{"formula": "tetragonal BiPtCa₄O", "sg": "#107", "case": "neutral V_O, 35-atom cell, from the pure elements", "xc": "DFT (PBEsol)", "defect formation enthalpy ΔHf [eV]": 5.84}
{"formula": "tetragonal NiFr₂H₄", "sg": "#139", "xc": "r2SCAN meta-GGA", "average electron effective mass [m_e]": 0.51}